Simulation summary

Q: What does PET-MAD-S 1.6 (machine-learned potential) give for CaScLiS$_{3}$ (C2/m)?
A: The E$_{f}$ is -2.15 eV per atom.

Q: What does r²SCAN+D3(BJ) give for GaTaO4 (F-43m)?
A: The V/N is 24.9 A^3/atom.

Q: What does hybrid DFT (HSE06) give for Cs$_{3}$RbAu$_{2}$P$_{2}$ (Pm)?
A: The V/N is 35.0 A^3/atom.

Q: What does HSEsol give for Ti$_{2}$NiAl$_{8}$ (P4/mmm)?
A: The computed band gap E$_{g}$ is 0.00 eV.

Q: What does DFT-PBEsol give for AgGaSi5 (P4/mmm)?
A: The V/N is 16.4 A^3/atom.

Q: What does PET-OMAD-S (machine-learned potential) give for SrCaAuSb (F$\bar{4}$3m)?
A: The V/N is 27.2 A^3/atom.

Q: What does DFT (LDA) give for BaPdP (P6$_{3}$/mmc)?
A: The V/N is 23.0 A^3/atom.

Task: estimate the Tersoff (force field) result for Si$_{3}$Ge$_{7}$ (R3m) (-1% isotropic strain within the (0001) plane).
Answer: elastic strain energy 2.687 meV per atom and mean biaxial stress (tension positive) -2.003 GPa

Q: What does optB86b-vdW give for Ga$_{4}$NAs$_{3}$ (Cm)?
A: The density of states within about 0.4 eV of the Fermi energy is 0.073 states/eV per atom.

Task: estimate the DFT (r2SCAN) result for SrIrSn (P4/nmm).
Answer: density of states within about 0.2 eV of the Fermi energy 0.507 states/eV per atom, ħω_p (directional average) 3.155 eV, in-plane Drude plasma frequency 3.270 eV, intraband plasma frequency ω$_{p}$ (E ∥ c) 2.914 eV, ρ × λ (directional average) 22.22 10⁻¹⁶ Ω m² and basal-plane resistivity scaling figure of merit (ρ$_{0λ}$) 20.29 10⁻¹⁶ Ω m²

Task: estimate the PET-OMat-S (machine-learned potential) result for Ba$_{2}$Ga$_{3}$Sn (Pmm2) (remark: without LO-TO splitting).
Answer: highest phonon wavenumber at q = 0 (without LO–TO splitting) 200 cm-1

Q: What does DFT (r2SCAN) give for ZrTiNi (P4/nmm) (in the unit cell of ZrTiPd)?
A: The average nearest-neighbor distance is 2.734 Å and the mean distance between the nickel site and the 13 closest atoms is 2.937 Å.

Task: estimate the DFT-PBEsol result for BaHOCl (P6$_{3}$mc) (remark: without LO-TO splitting).
Answer: highest phonon wavenumber at q = 0 (without LO–TO splitting) 3640 cm-1

Q: What does LAK give for Hf$_{2}$Zr$_{2}$Co$_{4}$ZnCd (C2)?
A: The density of states within about 0.4 eV of the Fermi energy is 0.790 states/eV per atom.

Task: estimate the r²SCAN+rVV10 result for Sc4Mn5RuSn2 (C2/m) (remark: doubtful: it includes the strain energy of another functional's geometry).
Answer: E$_{f}$ -0.26 eV per atom

Q: What does rVV10 give for Y$_{2}$O$_{2}$BrI (P4mm) (applied [110]–[001] shear of +4.5%)?
A: The elastic strain energy is 1.960 meV per atom and the shear component of the stress tensor is 0.605 GPa.

Task: estimate the DFT (r2SCAN) result for CaZn3S4 (Amm2).
Answer: E$_{f}$ -1.19 eV per atom

Q: What does PBEsol+D3 give for Cs$_{4}$Cu$_{4}$Te$_{3}$Se (Cm) (-3% [100] uniaxial strain)?
A: The V/N is 37.3 A^3/atom.

Q: What does DFT (r2SCAN) give for CdZn$_{3}$Se$_{2}$Te$_{2}$ (Cm) (+3.6% isotropic strain within the (001) plane)?
A: The lowest Γ-point phonon frequency excluding acoustic modes (imaginary reported as negative) is 42.18 cm-1.

Q: What does MACE-MPA-0 (machine-learned potential) give for Co$_{2}$Ge$_{2}$Si (P$\bar{3}$m1) (remark: without LO-TO splitting)?
A: The highest phonon wavenumber at q = 0 (without LO–TO splitting) is 311 cm-1.

Task: estimate the hybrid DFT (HSE06) result for TiNbMoZn (P4mm) (-1% [001] uniaxial strain).
Answer: computed band gap E$_{g}$ 0.00 eV

Q: What does DFT (r2SCAN) give for KRb2TlCl6 (R-3, no. 148) (remark: without LO-TO splitting)?
A: The highest phonon wavenumber at q = 0 (without LO–TO splitting) is 259 cm-1.

Q: What does DFT (r2SCAN) give for SrPbSn$_{2}$O$_{6}$ (R3) (-1.6% [0001] uniaxial strain)?
A: The lattice parameter along the a axis is 5.597 Å, the cell parameter along the c axis is 16.59 Å, the density is 6.953 g/cm3, the average nearest-neighbor distance is 2.136 Å, the minimum first-shell coordination distance d$_{min}$ of Pb is 2.372 Å and the longest Pb–X distance (X = first-shell neighbor) is 2.372 Å.

Task: estimate the MACE-MPA-0 (machine-learned potential) result for InGaAs2 (Cm).
Answer: E$_{f}$ -0.28 eV per atom

Task: estimate the hybrid DFT (HSE06) result for Ta2Si (P-3m1) (-1% biaxial strain in the (10-10) plane).
Answer: V/N 17.4 A^3/atom

Q: What does HSE12 give for Ag2LaAs2 (P-3m1)?
A: The density of states within about 0.2 eV of the Fermi energy is 0.450 states/eV per atom.

Task: estimate the DFT (r2SCAN) result for Cd$_{2}$Ge$_{2}$As$_{3}$P (C2).
Answer: density 5.297 g/cm3, average nearest-neighbor distance 2.438 Å, lattice parameter along the a axis 12.60 Å, b 5.945 Å, cell parameter along the c axis 5.905 Å and conventional unit cell angle β 117.5 deg

Q: What does PBEsol+D3 give for BeZn$_{2}$CdSeTe$_{3}$ (Pm)?
A: The V/N is 25.6 A^3/atom.

Q: What does MS-B86bl give for PdPtNi$_{2}$Ge$_{2}$ (P4mm)?
A: The density of states within about 0.2 eV of the Fermi energy is 0.190 states/eV per atom.

Q: What does MACE-MPA-0 (machine-learned potential) give for CsCa$_{2}$TaO$_{5}$ (Immm) (remark: without LO-TO splitting)?
A: The highest phonon wavenumber at q = 0 (without LO–TO splitting) is 686 cm-1.

Q: What does HISS give for FrPdSe$_{2}$ (Cmcm)?
A: The density of states within about 0.2 eV of the Fermi energy is 0.782 states/eV per atom.

Q: What does DFT (LDA) give for Sn2TiS3Se3 (R3)?
A: The density of states within about 0.2 eV of the Fermi energy is 0.280 states/eV per atom.